Formula & Space group & System & Theory & Result \\
\hline
Ta4CoP & P4/mcc & neutral Co vacancy, 24-atom cell & PBEsol & DOS near E$_{F}$ (about ±0.4 eV) 0.817 states/eV per atom \\
intermetallic PtZn & Pmmn & - & HSE12s & DOS near E$_{F}$ (about ±0.4 eV) 0.259 states/eV per atom \\
CaTi$_{2}$O$_{4}$ (calcium titanium oxide) & Cmcm & Pb substituting for Ti (PbTi), 1 in 12 & r2SCAN & DOS near E$_{F}$ (about ±0.4 eV) 0.414 states/eV per atom \\
intermetallic CaPd$_{2}$Ag$_{4}$ & I4/mmm & neutral Ag interstitial (Ag$_{i}$), 28-atom cell & HSE06 & DOS near E$_{F}$ (about ±0.4 eV) 0.267 states/eV per atom \\
intermetallic LaY$_{3}$Ga$_{4}$ & P4/mmm & Pb substituting for Ga (PbGa), 1 in 16 & PBEsol & DOS near E$_{F}$ (about ±0.4 eV) 0.514 states/eV per atom \\
intermetallic Ti$_{7}$CuAl$_{6}$ & P2/m & Mg substituting for Ti (MgTi) (site 2 of 4), 1 in 14 & HSE06 & DOS near E$_{F}$ (about ±0.4 eV) 0.594 states/eV per atom \\
Zn$_{2}$EuSiGe & Cmcm & - & HSE06 & DOS near E$_{F}$ (about ±0.4 eV) 0.218 states/eV per atom; spin polarisation in the vicinity of the Fermi level 20.21 %; largest single-site spin moment (m$_{max}$) 6.954 μB \\
Hf5Te8 & C2/m & - & r²SCAN+rVV10 & DOS near E$_{F}$ (about ±0.4 eV) 0.450 states/eV per atom \\
intermetallic Fe$_{2}$Pt$_{5}$Pd$_{5}$ & C2/m & - & LDA & DOS near E$_{F}$ (about ±0.4 eV) 1.004 states/eV per atom; spin polarisation in the vicinity of the Fermi level -10.73 %; largest single-site spin moment (m$_{max}$) 3.199 μB \\
intermetallic YZnGa$_{2}$ & P4/mmm & neutral antisite Zn on the Y sublattice (ZnY), 32-atom cell & PBEsol & DOS near E$_{F}$ (about ±0.4 eV) 0.392 states/eV per atom \\
MgTi3C & Pm-3m & - & r²SCAN+SOC & DOS near E$_{F}$ (about ±0.4 eV) 0.580 states/eV per atom \\
intermetallic Ca$_{2}$Mg$_{3}$Pd & R-3m & - & AM05 & DOS near E$_{F}$ (about ±0.4 eV) 0.628 states/eV per atom \\